Simulation summary

TiHf$_2$NbO$_8$ [Cmm2], neutral niobium antisite on the hafnium site (site 1 of 2), supercell size: 24 atoms
functional: HSE06
density of states within about 0.4 eV of the Fermi energy: 0.045 states/eV per atom
spin polarization near E$_F$: 31.42 %
cell spin magnetic moment: 1 μ_B
highest spin moment of any atom: 0.694 μ_B

HfSn$_4$Se$_{10}$ [P$\bar{3}$m1], bismuth replacing tin (site 1 of 2), 25% Bi doping
functional: r2SCAN+D3(BJ)
theoretical highest occupied to lowest unoccupied eigenvalue gap: 0.000 eV